| crystal | symmetry | case | functional | remark | highest Γ-point phonon frequency [cm^-1] |
|---|---|---|---|---|---|
| C6H4Br2O2Se | Pc | at 1.5 GPa | r2SCAN+D3(BJ) | without LO-TO splitting | 3162 |
| ordered Cs0.5Rb0.5PbBr3 | P4/mmm, no. 123 | - | MACE-MPA-0+D3(BJ) (machine-learned potential) | without LO-TO splitting | 182 |
| Al2 Fe1 Mn4 O1 | P-3m1, no. 164 | - | SevenNet-l3i5 (machine-learned potential) | doubtful: it relaxed to a cell whose proportions differ from the given one's by over 8%; without LO-TO splitting | 665 |
| Br2 F2 Ru1 | Cmmm, no. 65 | - | optB88-vdW | not the ground state; without LO-TO splitting | 608 |
| Ag1 Cd1 Li1 S4 Si1 | I-4, no. 82 | - | MACE-MPA-0 (machine-learned potential) | without LO-TO splitting | 471 |
| SrMg2Sb2O8 | R-3 | - | MACE-MPA-0 (machine-learned potential) | without LO-TO splitting | 748 |
| ordered GaTe0.5Se0.5 | P63mc, no. 186 | +1.6% biaxial strain in the (0001) plane | r2SCAN+D3(BJ) | without LO-TO splitting | 294 |
| Bi1 S1 Sc2 | R-3m, no. 166 | - | LDA | without LO-TO splitting | 328 |
| Sc3AuGa3Ge2 | P-62m | - | HSE06 | without LO-TO splitting | 244 |
| Ga4 La3 Rh4 | Immm, no. 71 | - | PET-OMAD-S (machine-learned potential) | doubtful: it relaxed to a cell whose proportions differ from the given one's by over 8%; without LO-TO splitting | 237 |
| Zn4HgS2Te3 | Cm | - | MACE-MPA-0 (machine-learned potential) | without LO-TO splitting | 276 |
| Cr4 Ta5 | I4/mmm, no. 139 | - | SevenNet-0 (machine-learned potential) | without LO-TO splitting | 177 |
| Hf2NbAl | Cmcm | - | PBEsol | without LO-TO splitting | 304 |
| Fe1 Ta4 Zn1 | P4/mmm, no. 123 | - | PBEsol | without LO-TO splitting | 216 |
| At2 Zn1 | I-42d, no. 122 | - | LDA | doubtful: it relaxed to a cell whose proportions differ from the given one's by over 8%; without LO-TO splitting | 175 |
| Au1 Sn1 Zr1 | P63mc, no. 186 | - | PET-OMAD-S (machine-learned potential) | without LO-TO splitting | 184 |